gas-phase dissociative electron attachment e⁻ + Ni(dmamp) → Ni + dmamp⁻, dmamp: 1-dimethylamino-2-methyl-2-propoxo | B2GP-PLYP-D3(BJ)//ωB97X-D3(BJ) (remark: not checked against measurements; the double hybrid and the other functionals disagree; spin-contaminated; an electronic state is unsure) | 0 K thermochemical threshold energy 0.76 eV
Hf(NMe2)4 adsorbed on fluorinated wurtzite ZnO(10-10), with 11.9 F per nm², molecular adsorption, coverage 0.50 nm⁻² | HSE06-D3//r2SCAN+rVV10 (remark: not checked against measurements; the surface is metastable, as it has a lower form; a bond of the surface opens) | E_ad (negative values indicate attraction to the surface) -2.70 eV
net ALD reaction Mo(CO)6(g) + 4 SiH3Cl(g) → MoSi2(s) + 6 H2(g) + 6 CO(g) + 2 SiCl2(g) | rev-vdW-DF2 (remark: this method missed its lab check, putting depositions too far uphill) | reaction energy without zero-point or thermal corrections 5.89 eV | reaction free energy at 200 °C with each gas at 1 bar -0.26 eV | reaction free energy at 300 °C with each gas at 1 bar -1.41 eV | reaction free energy at 400 °C with each gas at 1 bar -2.56 eV
the gas-phase ion-pair formation e⁻ + Y(MeCp) → Y⁺ + MeCp⁻ + e⁻ | CCSD(T)//ωB97X-D3(BJ) (remark: not checked against measurements; a ground state's spin is unsure) | 0 K thermochemical threshold energy 8.66 eV
reaction in which peracetic acid oxidizes the Si–Ge bond of the SiGe model cluster SiH(GeH3)2–GeH3 in water, 3 additional explicit water molecules, 1 M etchant, stepwise oxidation | PBE0-D3(BJ)/SMD//B3LYP-D4 (remark: this method missed its lab check; the change with temperature is unreliable; ωB97M-V's barriers for Ge and SiGe are far above those from measured etch rates) | decadic logarithm of the Eyring–Polanyi rate per bond in s⁻¹ at 80 °C with etchant at 1 mol dm⁻³ -4.5
transition state of the gas-phase silylation Ru(MeCp)2 + SiH4 → Ru(MeCp)(SiH3) + MeCpH, singlet path, step 2 of 2; MeCpH: 1-methylcyclopentadiene | ωB97X-D3(BJ) | distance between the Ru and C atoms whose bond is broken in the reaction 2.05 Å | MBO(Ru–C) for the bond broken during the reaction 1.68 | distance between the H and Si atoms whose bond is broken in the reaction 2.37 Å | MBO(H–Si) for the bond broken during the reaction 0.13 | Ru–Si distance (bond formed in the reaction) 2.36 Å | Mayer bond index of the Ru-Si bond that the reaction creates 0.84
gas-phase reaction [InH3]2 → 2 InH3 | a collision-limit estimate on r2SCAN-D4//PBE0-D3(BJ) (remark: not checked against measurements) | upper limit of log10 k∞ (k∞ in s⁻¹) at 200 °C 5.0 | upper limit of log10 k∞ (k∞ in s⁻¹) at 300 °C 6.9 | upper limit of log10 k∞ (k∞ in s⁻¹) at 400 °C 8.3
a-InGaZnO4 (cooling rate 3 K/ps), In atom (with a share of the trapped electrons; neighbours O at 2.15, 2.17, 2.17, 2.21 and 2.38 Å; nearest metal Ga at 2.53 Å; 4.04 Å from the defect) at interstitial H (charge -1; as a hydroxyl; nearest metals Ga at 2.4 Å, Ga at 2.4 Å, Zn at 2.5 Å, In at 3.1 Å and In at 3.2 Å) | LAK on r2SCAN geometries (remark: such values missed their lab check, which had only other elements; a learned potential made the glass; metals trap two of the electrons, and in HSE06 such forms are almost never as stable as charge +1; includes a lasting rearrangement of the glass; the sign means little, as η is near 1) | ¹¹⁵In quadrupolar coupling constant C_Q -298 MHz | electric-field-gradient (EFG) asymmetry η 0.94
reaction Cu(acac)* + O* → Cu* + CH3C(O)2CHC(CH3)O* on Cu(111), acac: acetylacetonate | optB88-vdW//rev-vdW-DF2 (remark: this method puts whole depositions too far uphill) | energy change of the surface reaction, each species adsorbed on its own 0.87 eV
a-Al2O3 with a surface OH coverage of 7.2 per nm², reaction O-H* + Ru(EtCp)2 → O-Ru(EtCp)* + EtCpH (Ru(EtCp)2 = bis(ethylcyclopentadienyl)ruthenium) at a full inhibitor layer of acetylacetone (enol) (bound by Hacac + OH* → C5H7O2* + H2O; 3.6 per nm²), supercell area 1.11 nm², p_gas = 10 Pa | transition-state theory on r2SCAN+rVV10 (remark: not checked against measurements; crowded by its periodic images; from a constrained structure, not a true saddle; one patch of a glass that a learned potential made; the final products' energy is unknown; the slab has a lower form; with estimated vibrations) | common logarithm of the net per-site reaction rate in s⁻¹ at 150 °C, competition from other reactions ignored -50.4 | common logarithm of the net per-site reaction rate in s⁻¹ at 250 °C, competition from other reactions ignored -41.2 | common logarithm of the net per-site reaction rate in s⁻¹ at 350 °C, competition from other reactions ignored -35.0
the reaction SiH2Cl* → SiHCl* + H* on Ir(111) | optB88-vdW//rev-vdW-DF2 (remark: not checked against measurements) | energy change of the surface reaction, each species adsorbed on its own -0.84 eV
the reaction Cu(P(CH3)3)(acac)(g) + 3/2 [AlI3]2(g) + 7/2 H2(g) → CuAl2(s) + Al(acac)I2(g) + P(CH3)3(g) + 7 HI(g), acac: acetylacetonate | optB88-vdW//rev-vdW-DF2 (remark: this method missed its lab check, putting depositions too far uphill) | reaction energy without zero-point or thermal corrections 5.44 eV | reaction free energy at 200 °C with each gas at 1 bar 3.11 eV | reaction free energy at 300 °C with each gas at 1 bar 2.69 eV | reaction free energy at 400 °C with each gas at 1 bar 2.27 eV
amorphous mixed oxide of indium, gallium and zinc in the atomic proportions 3:1:2, O atom (bonded to 2 In, 1 Ga and 1 Zn; to 1 In, 1 Ga and 2 Zn without the defect; 2.68 Å from the defect) at interstitial H (charge -1; as H on metal; nearest metals Ga at 1.6 Å, Zn at 2.1 Å, In at 3.1 Å, Zn at 3.2 Å and In at 3.3 Å) | LAK on r2SCAN geometries (remark: such values missed their lab check; a learned potential made the glass; usually not the lowest form at this charge; includes a lasting rearrangement of the glass) | ¹⁷O quadrupole coupling constant (C_Q) 1.85 MHz
amorphous SiO2 with a surface Si-CH3 density of 4.1 nm⁻², reacted RuO4 (turned into CH3O4Ru (with CH3 from the slab, on Si)), at a coverage of 0.69/nm² | r2SCAN on r2SCAN+rVV10 geometries (remark: one small patch, and a learned potential made the glass; other products may be lower) | adsorbate-induced vacuum level shift relative to the adsorbate-free surface 0.05 eV
CN(ads) → C(ads) + N(ads) over Al-terminated Al3Ta (110) | rev-vdW-DF2 | transition-state C–N bond length for the bond being broken 2.23 Å | magnitude of the TS imaginary frequency with the slab atoms held fixed 121 cm⁻¹ | net charge on the adsorbate at the saddle point (Bader partitioning) -3.67 e | ZPE correction to the forward barrier -0.06 eV
gas-phase reaction SiCl3(CH2CH2CH3) + SiH3NHSiH3 → SiCl2(N(SiH3)2)(CH2CH2CH3) + HCl, second reactant: a molecular model of an imide bridge; surface modeled: silicon nitride | PW6B95-D3(BJ)//ωB97X-D3(BJ) (remark: not checked against measurements) | enthalpy change of the reaction at 298 K 11.2 kJ/mol
Hf2Si2O5N2 glass, reaction Hf-O + H2O → Hf-OH + H-O of one molecule with one Hf-O bond, minimum over the sampled bonds of this type | r2SCAN+rVV10 (remark: this method missed its lab check on reaction energies; a learned potential made the glass; the search is unsure in glasses with a metal; the attacked bond doesn't fully break) | net reaction energy E_rxn (reference: molecule in vacuum and empty glass matrix, negative values favorable) -2.45 eV
Ru(10-15): N2* → 2 N* | harmonic transition-state theory on rev-vdW-DF2 (remark: this method missed its lab check on barriers) | base-10 logarithm of the forward reaction rate constant in s⁻¹ at 200 °C 7.3 | base-10 logarithm of the forward reaction rate constant in s⁻¹ at 300 °C 8.3 | base-10 logarithm of the forward reaction rate constant in s⁻¹ at 400 °C 9.0 | log10 of the reverse rate constant in s⁻¹ at 300 °C, per site at unit coverages -2.5 | log10 of the reactive sticking coefficient at 300 °C -0.1
polar orthorhombic (Pca21) Hf0.25Zr0.75O2 with Ce on 6.25% of the cation sites, fully relaxed, one Zr23Hf7Ce2O64 SQS, uniform shift-across (SA) switching path through Pbcm, O passing through the cation planes | PBEsol (remark: not checked against measurements) | transition-state energy for polarization switching, relative to the initial polar state 141.3 meV per formula unit | energy of the polarization-reversed state with respect to the starting state, for a fixed dopant arrangement -0.5 meV per formula unit | spontaneous polarization P_s (half the switched charge along c) 68.3 μC/cm²
gas-phase reaction PtF → Pt + F | a collision-limit estimate on PBE0-D3(BJ) (remark: not checked against measurements; spin-orbit coupling is treated only roughly; a ground state's spin is unsure) | upper limit of log10 k∞ (k∞ in s⁻¹) at 200 °C -16.6 | upper limit of log10 k∞ (k∞ in s⁻¹) at 300 °C -11.0 | upper limit of log10 k∞ (k∞ in s⁻¹) at 400 °C -7.1
gas-phase reaction Nb(NtBu)(NH2)3 → Nb(NtBu)(NH2)2 + NH2 | a collision-limit estimate on ωB97M-V//PBE0-D3(BJ) (remark: not checked against measurements) | upper limit of log10 k∞ (k∞ in s⁻¹) at 200 °C -24.3 | upper limit of log10 k∞ (k∞ in s⁻¹) at 300 °C -16.9 | upper limit of log10 k∞ (k∞ in s⁻¹) at 400 °C -11.6
ZnSe (F-43m), slip by 1/6[11-2] on (111), in the glide set, with 2×10²⁰ free holes per cm³ | HSE06 on r2SCAN geometries (remark: not checked against measurements) | γ_us (normal relaxation only) 666 mJ/m² | GSFE at full slip (normal relaxation only) 12.5 mJ/m²
rutile TiO2 with 2 Ti replaced by La and 2 interstitial lithium in a supercell of 8 formula units, lowest arrangement found, stress-free, space group Ima2, the ideal rutile cell's axes a ≤ b | PBEsol (remark: not checked against measurements; undoped rutile TiO2 comes out much too soft; includes local shifts around the defects) | polar displacement parallel to a averaged over titanium sites 0.000 Å | average Ti polar off-centering along b 0.000 Å | mean Ti polar displacement along the c axis 0.251 Å | ionic polarisation (point-charge model, formal valences) 28.5 μC/cm²
exchange reaction TaBr5(g) + Al(C2H5)3(g) → Ta(C2H5)Br4(g) + Al(C2H5)2Br(g) | r2SCAN-D4//ωB97X-D3(BJ) (remark: not checked against measurements) | enthalpy change of the reaction at 298 K -53.4 kJ/mol
Pnma Rh2Si(010) under a thin melt-quenched SiO2 layer, areal atomic density of layer 37 nm⁻², 2 samples averaged, 80 Å² periodic surface cell | PBEsol + Boltzmann transport (remark: the same calculation in r2SCAN missed its lab check on pure metals; a learned potential made the layer; a wider cell would probably scatter more) | 1 - p (0 for a specular surface) 0.646 | current-direction-averaged slope of film resistivity versus inverse thickness per surface, thick-film limit 14.68 μΩ cm nm | Δρ·d per surface, thick-film limit, I ∥ [100] 19.58 μΩ cm nm | Δρ·d per surface, thick-film limit, I ∥ [001] 9.79 μΩ cm nm
NbSi2 (P6_222, #180), Ni_Nb defect | r2SCAN + defect scattering theory (remark: not checked against measurements) | Tr(Δρ_0)/(3c) (c → 0) 89.5 μΩ cm per at.% | a-axis residual resistivity per atomic percent in the dilute limit 107 μΩ cm per at.% | dilute-limit defect resistivity per at.% for current along c 53.4 μΩ cm per at.%
aqueous species Mn(H2O)6³⁺, octahedrally coordinated, four unpaired electrons, S = 2 | B3LYP-D4/C-PCM with 12 explicit outer waters | average Mn–OH₂ bond length 2.043 Å | average number of HBs donated to the outer solvating waters 11.7 | average number of H-bonds accepted from outer-shell waters 1.7
(111) surface of rhodium carrying 1.0 F per nm² on the terrace, etch step *RhF + *F → RhF2(g) (the Rh is an adatom, and takes F from the terrace), 0.99 nm² surface cell | rev-vdW-DF2//r2SCAN+rVV10 (remark: not checked against measurements; its electronic state is in doubt; r2SCAN+rVV10's magnetism here may be an artefact) | E_rxn to the adsorbed product state -0.24 eV
Ge–H bond cleavage in GeH3-H by HF in aqueous solution, with 3 extra explicit water molecules and 1 M etchant, via an associative route other than the lowest route identified | ωB97M-V/C-PCM//B3LYP-D4 (remark: this method missed its lab check; ωB97M-V's barriers for Ge and SiGe are far above those from measured etch rates) | effective activation Gibbs energy at 25 °C (maximum rise above the lowest preceding minimum, reactants included) 170.7 kJ/mol
tetragonal Hf0.5Zr0.5O2 (P42/nmc) whose cation sites are 6.25% La and 6.25% Sc and whose O sites are 3.12% vacant for charge compensation, no applied stress, one SQS realization with cell contents Hf14Zr14La2Sc2O62 | HSE06 (remark: not checked against measurements; the tetragonal cell is distorted, and is tetragonal only on average) | smallest pseudocubic lattice constant 5.117 Å | intermediate-length cell edge in the pseudocubic setting 5.126 Å | pseudocubic long-axis length 5.166 Å
BH* → B* + H* on Cl-precovered Mo(110) (8.9 Cl/nm²), surface cell area 1.12 nm² | harmonic transition-state theory on optB88-vdW//rev-vdW-DF2 (remark: the same calculation in rev-vdW-DF2 missed its lab check on clean surfaces' barriers; the barrier may be too high, as the path starts above the reactants' lowest state; the layer rearranges into a higher form than its reference, and a lower one may exist) | base-10 logarithm of the forward reaction rate constant in s⁻¹ at 200 °C 1.4 | base-10 logarithm of the forward reaction rate constant in s⁻¹ at 300 °C 3.4 | base-10 logarithm of the forward reaction rate constant in s⁻¹ at 400 °C 4.8
amorphous In-Zn-O with In:Zn = 1:1, O atom (bonded to 3 In and 1 Zn; 3.57 Å from the defect) at an O vacancy (charge +2; the missing O was bonded to 3 In and 2 Zn; nearest metals In at 2.0 Å, In at 2.4 Å, Zn at 2.5 Å, Zn at 2.7 Å and In at 2.7 Å) | r²SCAN (remark: not checked against measurements; a learned potential made the glass; without the cell's charged background, about 0.2 eV higher per unit of positive charge; with the core hole its sign may differ) | initial-state contribution to the O 1s binding energy shift from the average over O atoms in the defect-free film 0.39 eV | initial-state ΔBE(O 1s) vs. the same atom without the defect 0.16 eV